Simulation summary

In3AlN2Sb2 [Cm] was studied in PET-MAD-S 1.6 (machine-learned potential), where its E_form equals -0.1 eV per atom.

Mn2Fe3In3 [Pmmm, no. 47] was studied in MACE-MPA-0 (machine-learned potential), where its E_form equals 0.2 eV per atom.

Mg2Sb2O7 [C2/m] was studied in r2SCAN, where its E_form equals -2.0 eV per atom.

Within r2SCAN, MgSc2SnN4 [Pmm2, no. 25] is found to have an E_form of -1.2 eV per atom.

Within r2SCAN, Nb3Ni4 [I4/mmm, no. 139] is found to have an E_form of -0.2 eV per atom.

Within SCAN, Hf2Se3 [R-3, no. 148] (remark: doubtful: it includes the strain energy of another functional's geometry) is found to have an E_form of -1.4 eV per atom.

Within MS-B86bl, Sc5Pt4Ga [P4/mmm] is found to have an E_form of -1.1 eV per atom.

Sc6SnTe4S [C2/m, no. 12] was studied in PET-MAD-S 1.6 (machine-learned potential), where its E_form equals -1.4 eV per atom.

Within PBEsol, Hf3Zr3CoSb2 [P-62m, no. 189] is found to have an E_form of -0.6 eV per atom.

Within SevenNet-l3i5 (machine-learned potential), Fe2Al3Sn [Fd-3m, no. 227] is found to have an E_form of -0.1 eV per atom.

Ti2NbCo3 [Amm2, no. 38] was studied in PBEsol, where its E_form equals 0.0 eV per atom.

Within r2SCAN, MgHgCdS3 [P3m1, no. 156] is found to have an E_form of -0.9 eV per atom.

Within PBEsol, Cd3Al2S5Se [R3] is found to have an E_form of -0.8 eV per atom.

ScNiLiAl [F-43m] was studied in HSE06, where its E_form equals -0.5 eV per atom.

C8O4S2 [Pnnm, no. 58] was studied in r²SCAN+D3(BJ), where its E_form equals -0.1 eV per atom.

Within r2SCAN, UAg2Si2 [I4/mmm, no. 139] (remark: doubtful: it includes the strain energy of another functional's geometry) is found to have an E_form of -0.2 eV per atom.

Ag2InAlS2TeSe [P1, no. 1] was studied in PET-MAD-S 1.6 (machine-learned potential), where its E_form equals -0.6 eV per atom.

Ba2AsH [P4/nmm] was studied in PET-OMat-S (machine-learned potential), where its E_form equals -0.8 eV per atom.

WOBr2I2 [P1, no. 1] was studied in LDA (remark: doubtful: it includes the strain energy of another functional's geometry), where its E_form equals -1.2 eV per atom.

Ge2Sn3ZnO6 [P4mm] was studied in r²SCAN-L (remark: doubtful: it includes the strain energy of another functional's geometry), where its E_form equals -1.2 eV per atom.

Zn2Hg2SSe3 [P-421m, no. 113] was studied in PBEsol, where its E_form equals -0.4 eV per atom.

Y2Ge2O7 [P43212] was studied in MACE-MPA-0 (machine-learned potential), where its E_form equals -2.8 eV per atom.

Within MACE-MPA-0 (machine-learned potential), PbB2S4 [I422, no. 97] is found to have an E_form of -0.5 eV per atom.

Within PBEsol+D3, C14H4I6N4 [P-1, no. 2] is found to have an E_form of 0.1 eV per atom.

ordered SnS0.2Te0.8 [R-3m, no. 166] was studied in N12, where its E_form equals -0.3 eV per atom.

PbZnSSe [R3m, no. 160] was studied in PET-OMAD-S (machine-learned potential), where its E_form equals -0.5 eV per atom.

Hf2CoNiSi4 [Pm] was studied in PBEsol, where its E_form equals -0.7 eV per atom.

Within GAM, Pb5Se2S2Te [Immm, no. 71] is found to have an E_form of -0.4 eV per atom.

Mg5ZnS2Te4 [P3m1, no. 156] was studied in SOGGA, where its E_form equals -0.8 eV per atom.

HfPdCoGa [F-43m] was studied in r2SCAN, where its E_form equals -0.6 eV per atom.

VMnFeSn [F-43m, no. 216] was studied in PBEsol, where its E_form equals -0.1 eV per atom.

Within r²SCAN+SOC, BaLa2Hg4 [Immm, no. 71] (remark: doubtful: it includes the strain energy of another functional's geometry) is found to have an E_form of -0.6 eV per atom.